According to r2SCAN, YPd2Au4 (space group I4/mmm) has a theoretical VBM–CBM gap of 0.00 eV.
At the r2SCAN+rVV10 level, LiScSiO4 (space group Pnma) shows a density of 3.23 g/cm3, a signed distance to the hull of all other phases (positive above) of -16 meV/atom and a cohesive energy of the solid of 6.40 eV/atom.
According to r2SCAN, BaPd5Sn3 (space group Cmcm) has a cell volume per atom of 21.7 Å³/atom.
According to r2SCAN, KLaSe2 (space group R-3m) has a shear modulus of 21 GPa and an E of 53 GPa.
At the Boltzmann equation in r2SCAN, with Hg's mass set to 112.4 level, wurtz-stannite Cu2HgSiS4 (temperature: 300, mass of: Hg, mass: 112.4) shows an orientation-averaged phonon thermal conductivity at 300 K from the Boltzmann transport equation using r²SCAN and a modified mass for one element of 1.77 W/m-K, a lattice thermal conductivity along the most conductive direction at 300 K (BTE, r2SCAN, atomic mass of one element changed) of 1.94 W/m-K, a smallest principal component of the lattice thermal conductivity tensor at 300 K from the Boltzmann transport equation with r²SCAN and a modified mass for one element of 1.46 W/m-K, a ratio of maximum to minimum directional lattice thermal conductivity at 300 K from the Boltzmann transport equation with r2SCAN and an altered atomic mass for one element of 1.33, a direction-averaged κL at 300 K without isotope scattering (r2SCAN phonon BTE, modified atomic mass for one element) of 1.78 W/m-K and an average phonon linewidth-to-frequency ratio at 300 K from the r2SCAN Boltzmann transport equation with the mass of one element modified of 4.20 %.
At the r2SCAN+rVV10 level, Li2BaSnTe4 (space group I-42m) shows a shear modulus of 14 GPa and an E of 36 GPa.
According to r2SCAN, the (100) surface of Ca3ZnO (space group Pm-3m) has a specific surface energy of 0.63 J/m2.
At the r2SCAN+rVV10 level, Ga2GeTe (space group I-42d) (temperature: 300) shows a κL,c(300 K) from DFT (r2SCAN) + phonon BTE of 9.55 W/m-K.
At the r2SCAN level, SnMoO4 (space group I41md) shows a maximum local magnetic moment of 1.13 μ_B, a saturation magnetic polarisation Js of 0.33 T, a spin polarization ratio at the Fermi energy (absolute value) of 100 % and an energy advantage of parallel spin alignment over the best alternative arrangement of 17 meV per magnetic atom.
At the r2SCAN level, Zr3Ti2Ga3 (space group P63/mcm) (remark: the magnetic order is undecided) shows a maximum local magnetic moment of 0.59 μ_B, a saturation magnetic polarisation Js of 0.14 T, a spin polarization ratio at the Fermi energy (absolute value) of 46 % and an energy advantage of parallel spin alignment over the best alternative arrangement of 1 meV per magnetic atom.
According to r2SCAN, Ca4Se3 (space group R-3m) has a theoretical VBM–CBM gap of 0.00 eV.
At the r2SCAN+rVV10 level, TlDyCl4 (space group C2/c) (remark: with a line 70% as strong at 283 cm⁻¹) shows a frequency of the most intense Raman mode in the 120–400 cm⁻¹ range of 134 cm⁻¹.
At the r2SCAN+rVV10 level, Sr4LaTe5 (space group I4/mmm) shows a spectral width of the transparent region above the lowest plasmon frequency of 0.21 eV, a width of the hyperbolic energy window of 0.28 eV, a C* value in CIELAB colour space of 11, a CIELAB lightness of 48.2, a colour coordinate a* of 1 and a yellowness (b*) of -11.
At the r2SCAN's bands fitted to HSE06's (with spin-orbit coupling) level, Ba3NbAs3O (space group Pnma) shows a SOC-included HSE06 gap of the input bands of 1.58 eV.
At the r2SCAN+rVV10 level, SrIr2P2 (space group P3221) shows a density of 9.63 g/cm3, a signed distance to the hull of all other phases (positive above) of -96 meV/atom and a cohesive energy of the solid of 5.84 eV/atom.
At the HSE06 level, InAsTe3 (space group P21/c) shows a theoretical direct band gap of 1.23 eV and a theoretical band gap in the presence of spin-orbit coupling of 1.15 eV.